Simulation summary

formula  space group  case  theory  remark  result
bixbyite In$_2$O$_3$  Ia$\bar{3}$, cubic  As replacing O (AsO), charge +2, spin 1/2, about C1 symmetry, nucleus: As with 1 O at 1.79 Å and 3 In at 2.43 to 2.76 Å, part of the defect and with the most spin  r2SCAN on HSE06 geometries  this charge is never the stable one; the isotropic part lacks core polarization; in a test radical the isotropic part was over 25% off the all-electron value  ⁷⁵As isotropic hyperfine coupling constant a$_{iso}$ 3.04 MHz; ⁷⁵As dipolar hyperfine coupling A$_{dip}$ (A∥ = A$_{iso}$ + 2A_dip) 218 MHz
N vacancy near the interface of SiO$_2$ on the polar faces of Al$_{0.25}$Ga$_{0.75}$N  -  3.9 Å into the Al0.25Ga0.75N from interface 1, the metal face, (0001), of Al0.25Ga0.75N against SiO2, total charge +2, reaction: H in the N vacancy → the vacancy + H on a nearby anion  r2SCAN + transition-state theory with a kT/h prefactor  one path at one site in one model; the products have a lower arrangement; not checked against measurements  log10 of the ZPE-corrected reverse rate constant in s⁻¹ at 125 °C 4.3; log10 of the ZPE-corrected reverse rate constant in s⁻¹ at 400 °C 8.1
cubic AlIr  Pm$\bar{3}$m, cubic  Ar interstitial (Ar$_{\mathrm{i}}$), ground-state configuration, Ar adjacent to 4 Al and 2 Ir  r2SCAN meta-GGA  the real crystal is probably full of vacancies, unlike this ideal one  Ar Bader charge -0.46 e; V$_{Bader}$(Ar) 12.6 Å³
decomposition of surface-bound Si$_2$H$_6$ to surface-bound SiH$_3$SiH$_2$ and H on Ru(0001) with 11.8 coadsorbed F atoms per nm²  -  lateral cell area: 1.02 nm²  r2SCAN+rVV10//rev-vdW-DF2  the same calculation in rev-vdW-DF2 missed its lab check on clean surfaces' barriers; it may split as it lands; the barrier may be too high, as the path starts above the reactants' lowest state; an earlier saddle may be higher  forward barrier E$_a$,fwd, referenced to the adsorbed reactant 0.33 eV
tetragonal MoSi$_2$  I4/mmm, tetragonal  Mo randomly substituted for Si, defect concentration 5% on the Si sublattice, 3.2 per 100 sites overall, FM starting configuration, frozen lattice, orientationally averaged  PBEsol + Kubo-Greenwood  the true value may be far higher, owing to localization; the host has few or slow carriers, so it may be off severalfold; relaxed without spin  residual electrical resistivity of the up-spin subband alone (initial moments taken as spin up) 770 uOhm cm; spin-down residual resistivity (spin antiparallel to the initial moments) 770 uOhm cm
AlN  -  Ti replacing Al (TiAl), charge state -1, 2 unpaired electrons  DFT (PBEsol)  -  smallest eigenvalue of the on-site force-constant matrix of Ti 8.2 eV/Å²; middle eigenvalue of the on-site force-constant matrix of Ti 21.1 eV/Å²; maximum principal value of the onsite force-constant tensor Φ$_{ii}$ of the titanium atom 21.1 eV/Å²
surface-bound Al(CH$_3$CH(CH$_2$)CH$_3$)3 on RuAl (110), Al/Ru-terminated  -  -  rev-vdW-DF2  this method missed its lab check  E$_{ads}$ (negative if bound) -2.67 eV; energy of formation from Al(s), CH$_4$(g) and H$_2$(g) 5.14 eV
ordered Hf$_{0.5}$Zr$_{0.5}$O$_2$  Pc, monoclinic  Ga–Y complex (GaHf–YZr), polar orthorhombic phase, Hf and Zr in alternate (001) planes, charge -1, spin 1/2, about C1 symmetry, nucleus: O with 2 Hf at 2.03 to 2.23 Å and 1 Zr at 2.18 Å, 2.51 Å from the atom with the most spin  r2SCAN on HSE06 geometries  this charge is never the stable one  net spin within the atom's Voronoi cell 0.136 electrons
clean (111) surface of silicon in its 2×2 adatom reconstruction  -  reaction GeH3CH3(g) → GeH2CH3* + H* (dissociative adsorption; GeH2CH3 goes to the Si rest atom and H to the Si adatom) at an adatom and the nearest rest atom (bare Si and bare Si), lateral cell area of 1.54 nm²  transition-state theory on r2SCAN+rVV10  this method missed its lab check on barriers  log10[k(800 °C)/s⁻¹], starting from the adsorbed state 8.4
amorphous InGaZnO_x (In/Ga/Zn molar ratio 5/1/3)  -  In atom (neighbours O at 2.13, 2.18, 2.19, 2.20 and 2.60 Å; nearest metal Zn at 3.06 Å; 2.04 Å from the defect) with the most spin in its sphere at an O vacancy with one H 2.4 Å away (charge 0; as H on metal; the missing O was bonded to 2 In, 1 Ga and 1 Zn; the metals nearest to the vacant site are In at 2.0 Å, In at 2.0 Å, In at 2.6 Å, In at 3.3 Å and Ga at 3.5 Å)  HSE06 on r2SCAN geometries  not checked against measurements; a learned potential made the glass; the structure isn't a minimum in HSE06; it may ionize in a larger cell; this method's Ga and In couplings were 30 to 70% too small in two measured radicals; the isotropic part lacks core polarization; this form is never the stable one in HSE06  isotropic hyperfine interaction with the indium-115 nucleus 3136 MHz; principal value of A(¹¹⁵In) with the smallest magnitude 3082 MHz; ¹¹⁵In hyperfine coupling tensor principal component (intermediate in magnitude) 3085 MHz; ¹¹⁵In A-tensor principal value (largest by absolute value) 3242 MHz
a-GaZnO (Ga:Zn = 5:1)  -  O atom (neighbours Ga at 1.89 Å (which has 4 O), Ga at 1.92 Å (5 O), Ga at 1.94 Å (5 O)), quenched sample no. 7, free of defects, convolved with a 1 eV broadening function, energies calibrated on the observed peak of ZnO  r2SCAN with a full core hole  not checked against measurements; a learned potential made the glass  peak absorption cross section at the oxygen K edge (1st peak out of 3) 1.42 Mb; peak absorption cross section at the oxygen K edge (2nd peak out of 3) 0.85 Mb; O K-edge absorption cross section at the 3rd of 3 peaks 0.44 Mb
zircon (O$_4$SiZr)  -  Ba replacing Zr (BaZr)  r2SCAN with HSE06 band edges + a polaron self-interaction correction  may be too deep; the host's gap may be too narrow  (−/2−) CTL above the VBM 1.57 eV; (−/2−) CTL below the CBM 4.87 eV
a 6-atom Sn cluster on bare β-Si3N4(0001)  -  lowest form found, unreacted with the surface  DFT (PBEsol)  the same calculation in r2SCAN+rVV10 missed its lab check; the surface is metastable, as it has a lower form  energy gain per atom on clustering of isolated adatoms (positive if clustering is favourable) 0.47 eV; energy cost of splitting off one atom as an isolated adatom 0.80 eV; ΔE of fission into supported clusters of size 4 and 2 0.86 eV; ΔE of fission into supported clusters of size 3 and 3 0.48 eV
MgO  -  Ga–Sc complex (GaMg–ScMg), charge -1, spin 1/2, about C2v symmetry, nucleus: Sc with 6 O at 2.15 to 2.32 Å, part of the defect and with the most spin  PBEsol on HSE06 geometries  not checked against measurements; not a gapped ground state in this method; the sign means little, as η is near 1  ⁴⁵Sc quadrupolar coupling constant C$_Q$ -2.10 MHz
thermal ALD of Ir on Ir(211) using Ir(EtCp)(COD) and H$_2$O  -  doses: 10 Pa for 2 s then 100 Pa for 10 s, with 5 s purges, cod: 1,5-cyclooctadiene  a mean-field microkinetic model on rev-vdW-DF2 (worse than guessing on published processes)  this model missed its lab check; every site acts as a step edge in the model; the precursor already loosens a ligand as it lands; the model has no sink for the precursor's carbon, so any that stays limits growth; no growth of Ir, with solid C favoured; that may be false, as this functional puts deposition too far uphill  net growth per cycle (GPC) of Ir at 100 °C 0.00 atoms/nm²; net growth per cycle (GPC) of Ir at 200 °C 0.00 atoms/nm²; net growth per cycle (GPC) of Ir at 300 °C 0.00 atoms/nm²
α-Al$_2$O$_3$  -  C replacing Al (CAl), total spin moment of 0 μB in the +1 charge state and 1 μB in the 0 charge state  r2SCAN meta-GGA  such values missed their lab check  E$_{rel}$ (q = +1, from the q = 0 geometry) 2.06 eV; Huang–Rhys factor in charge state +1, starting from the geometry of charge state 0 24; accepting-mode phonon energy ħΩ for charge state +1, along the +1/0 configuration coordinate 82 meV; E$_{rel}$ (q = 0, from the q = +1 geometry) 1.84 eV; Huang–Rhys factor in charge state 0, starting from the geometry of charge state +1 23; accepting-mode phonon energy ħΩ for charge state 0, along the +1/0 configuration coordinate 76 meV